Computed values

decomposition of adsorbed Ir(CH2CHCH2)(CH2CCH2) to adsorbed Ir(CH2CHCH2) and adsorbed CH2CCH2 on the Ir(111) surface; harmonic transition-state theory on optB88-vdW//rev-vdW-DF2 (remark: the same calculation in rev-vdW-DF2 missed its lab check on barriers); log10 of the forward rate constant in s⁻¹ (200 °C) 9.9; log10 of the forward rate constant in s⁻¹ (300 °C) 10.6; log10 of the forward rate constant in s⁻¹ (400 °C) 11.1; log10 of the backward rate constant in s⁻¹ (300 °C, per site at unit coverages) 10.2
dissociation of TaNBr2* into TaNBr* and Br* on N-terminated ε-TaN(10-11); harmonic transition-state theory on RPBE//rev-vdW-DF2; log10 of the forward rate constant in s⁻¹ (200 °C) 8.3; log10 of the forward rate constant in s⁻¹ (300 °C) 9.0; log10 of the forward rate constant in s⁻¹ (400 °C) 9.5; log10 of the backward rate constant in s⁻¹ (300 °C, per site at unit coverages) 7.7
reaction Ru(cyclo[C(CH(CH3)2)CHCHC(CH2)CHCH])(chd)* → Ru(chd)* + cyclo[C(CH(CH3)2)CHCHC(CH2)CHCH]* on Ru(0001), chd: 1,3-cyclohexadiene; harmonic transition-state theory on optB88-vdW//rev-vdW-DF2 (remark: the same calculation in rev-vdW-DF2 missed its lab check on barriers); log10 of the forward rate constant in s⁻¹ (200 °C) 5.6; log10 of the forward rate constant in s⁻¹ (300 °C) 6.9; log10 of the forward rate constant in s⁻¹ (400 °C) 7.8; log10 of the backward rate constant in s⁻¹ (300 °C, per site at unit coverages) 2.6
dissociation of adsorbed cyclo[C(O)CCHCH2CCHCHCH2] into cyclo[C(O)CCHCHCCHCHCH2]* and H* on Rh(211); harmonic transition-state theory on optB88-vdW//rev-vdW-DF2 (remark: the same calculation in rev-vdW-DF2 missed its lab check on barriers); log10 of the forward rate constant in s⁻¹ (200 °C) 6.6; log10 of the forward rate constant in s⁻¹ (300 °C) 7.7; log10 of the forward rate constant in s⁻¹ (400 °C) 8.4; log10 of the backward rate constant in s⁻¹ (300 °C, per site at unit coverages) 4.2